Computed values

gaseous Co(NH2)(iPr-amd), name: amido(N,N'-diisopropylacetamidinato)cobalt / G0W0@ωB97X-D3(BJ)//ωB97X-D3(BJ) (remark: not checked against measurements) / binding energy of occupied level 31 counted down from the HOMO, degenerate levels counted once: 14.2 eV / binding energy of occupied level 32 counted down from the HOMO, degenerate levels counted once: 14.3 eV / binding energy of occupied level 33 counted down from the HOMO, degenerate levels counted once: 14.6 eV / binding energy of occupied level 34 counted down from the HOMO, degenerate levels counted once: 14.7 eV / binding energy of occupied level 35 counted down from the HOMO, degenerate levels counted once: 15.0 eV / binding energy of occupied level 36 counted down from the HOMO, degenerate levels counted once: 15.1 eV